First-principles data

r2SCAN gives a neutral titanium-on-tantalum antisite defect (TiTa) in Mo₅Ta₂Ti [I4/mmm] (vs. pure elements, 32 atoms/cell) a defect formation enthalpy ΔHf of 0.28 eV.